Simulation summary

r2SCAN+rVV10 gives the reaction Mo(CO)6 → Mo(CO)5* + CO* at a full inhibitor layer of methanesulfonic acid (bound by MeSO3H → CH3SO3* + ½ H2; 5.6 per nm²), less one molecule per cell, on bare TiN(100) (1.78 nm² cell) (remark: not checked against measurements; a surface atom is drawn up, over an unknown barrier; from a constrained structure, not a true saddle; its electronic state is in doubt) a transition-state energy referenced to the reactants at infinite separation of 3.25 eV, a reaction barrier from the adsorbed state of 4.10 eV and an ETS(inhibited) − ETS(uninhibited), each at its best site of 4.33 eV.
ωB97M-V//r2SCAN+rVV10 predicts that the reaction RuEt(CO)2* + H2 → RuH(CO)2* + C2H6 on amorphous HfO2 with 6.7 OH per nm², carrying the product of O-H* + RuCpEt(CO)2 → O-RuEt(CO)2* + CpH (1.19 nm² cell) (remark: not checked against measurements; one patch of a glass that a learned potential made; the precursor's own reaction is doubtful) has a transition-state energy referenced to the reactants at infinite separation of 0.35 eV, a maximum barrier from a local minimum on the reaction path of 0.37 eV, a reaction energy with the products still adsorbed, referenced to the separated reactants of -0.85 eV and a reaction energy including product desorption, relative to the separated reactants of -0.83 eV.
optB88-vdW//r2SCAN+rVV10 predicts that the reaction Ru(tmm)(CO)3 → C7H5O3Ru* + H* (by C-H scission; Ru(tmm)(CO)3 = tricarbonyl(trimethylenemethane)ruthenium) at a full inhibitor layer of 1-octanethiol (bound by OctSH → C8H17S* + ½ H2; 5.7 per nm²) on clean Ru(0001) surface (simulation cell cross-section 1.57 nm²) (remark: not checked against measurements; from a constrained structure, not a true saddle; the inhibitors move aside, over an unknown barrier) has a transition-state energy referenced to the reactants at infinite separation of 5.30 eV, a reaction barrier from the adsorbed state of 5.72 eV and an ETS(inhibited) − ETS(uninhibited), each at its best site of 8.02 eV.
rev-vdW-DF2//r2SCAN+rVV10 gives the reaction Ru(EtCp)2 → RuC14H17* + H* (Ru(EtCp)2 = bis(ethylcyclopentadienyl)ruthenium) at a full inhibitor layer of (dimethylamino)trimethylsilane (bound by SiMe3(NMe2) → SiC3H9* + C2H6N*; 0.7 per nm²) on dehydrated amorphous SiO2 with 1.4 free OH groups per nm² and strained, exposed Si atoms (simulation cell cross-section 1.45 nm²) (remark: not checked against measurements; an unconfirmed saddle; one patch of a glass that a learned potential made; the slab has a lower form) a transition-state energy referenced to the reactants at infinite separation of 1.01 eV and a reaction barrier from the adsorbed state of 1.98 eV.
optB88-vdW//r2SCAN+rVV10 predicts that the reaction Mo(cht)(CO)3 → C10H7MoO3* + H* (by C-H scission; Mo(cht)(CO)3 = tricarbonyl(cycloheptatriene)molybdenum) at a full inhibitor layer of 3-hexyne (bound by hexyne → C6H9* + ½ H2; 3.4 per nm²) on clean W(110) surface (simulation cell cross-section 1.48 nm²) (remark: not checked against measurements; the top may be a constrained point on the way into the layer) has a transition-state energy referenced to the reactants at infinite separation of 2.53 eV.
r2SCAN+rVV10 predicts that the reaction [C4H9S]* + RuCpEt(CO)2 → Et* + [C4H9S]Ru(C5H5)(CO)2 (RuCpEt(CO)2 = dicarbonyl(cyclopentadienyl)(ethyl)ruthenium) at a full inhibitor layer of butanethiol (bound by BuSH → C4H9S* + ½ H2; 6.1 per nm²), less one molecule per cell, on clean Cu(111) surface (simulation cell cross-section 1.48 nm²) (remark: not checked against measurements; from a constrained structure, not a true saddle) has a transition-state energy referenced to the reactants at infinite separation of 3.68 eV and a reaction barrier from the adsorbed state of 4.21 eV.